[r2SCAN meta-GGA] BaV₃O₈ [P2₁/m]: formation enthalpy = -2.83 eV per atom
[PET-OMat-S (machine-learned potential)] La₂Zn₅Sn₃ [P4̄m2] (remark: without LO-TO splitting): ω_max(Γ) = 192 1/cm
[DFT (PBEsol)] SrPb₃Po₄ [Pm3̄m]: volume per atom = 36.3 A^3/atom
[PET-OMat-S (machine-learned potential)] Na₂Ba₂UO₂S₄ [P1̄], (001) plane strained biaxially by +4.5%, remaining dimensions unchanged: elastic strain energy = 21.21 meV/atom, mean in-plane stress (negative in compression) = 2.784 GPa
[r2SCAN meta-GGA] KNiRhCl6 [P312]: magnetic moment per atom = 0.22 Bohr magnetons per atom
[r²SCAN0] Ga4AlBAs6 [P3m1], +1% biaxial strain in the (11-20) plane: computed electronic band gap = 1.46 eV
[DFT (PBEsol)] Ni₂CoAuSe₈ [C2/m] (remark: doubtful: it relaxed to a cell whose proportions differ from the given one's by over 8%): volume per atom = 18.0 A^3/atom
[PET-OMat-S (machine-learned potential)] TaNbN [P4/nmm]: elastic stiffness constant C44 = 68.47 GPa, Hill-averaged Poisson ratio = 0.352, longitudinal sound velocity v_l (polycrystalline) = 5.469 km s⁻¹, polycrystalline transverse sound velocity = 2.613 km s⁻¹, θ_D from the mean sound velocity = 368.7 K
[G0W0+BSE] CO2 [P42/mnm], at 2 GPa: E_b^exc of the direct-exciton ground state = 4.507 eV, refractive index at 589 nm including excitonic effects = 1.536 [measured: CO2 (solid, Pa-3) at ambient pressure: refractive index 1.41 (at 589 nm)]
[HSE06 hybrid DFT] Al₅PSb₄ [R3m]: length of lattice vector a = 4.264 Å, cell parameter along the c axis = 52.33 Å, ρ = 3.948 g/cm³, ⟨d_NN⟩ = 2.574 Å, d_min(Al–first shell) = 2.375 Å, maximum first-shell Al–neighbour separation r_max = 2.666 Å
[PBE0-1/3] Li₃AsO₄ [P4̄3n]: onset of the high-absorption region (α ≥ 10/μm) = 8.396 eV, reflectance R at λ = 589 nm = 5.334 %, refractive index at 589 nm = 1.601, optical extinction coefficient at a wavelength of 589 nm = 0.000, refractive index at 193 nm = 1.742, optical extinction coefficient at a wavelength of 193 nm = 0.000
[r2SCAN meta-GGA] WFeB₂ [Pnma], uniaxial strain ε = -1% along [001]: volume per atom = 9.1 A^3/atom